Simulation summary

crystal  symmetry  system  theory  result  observed
(110) AlPt₂Mg surface  P4/mmm  6.1 Å film  HSE06  work function 4.39 eV  -
ilmenite-type LN  R3̄  Ta substituting for Nb (Ta_Nb), 1 in 8  PBEsol  computed widest gap near the Fermi level 3.978 eV; computed gap between filled and empty levels 3.978 eV  undoped LiNbO3 (R3c): band gap 4.0 eV (approximate)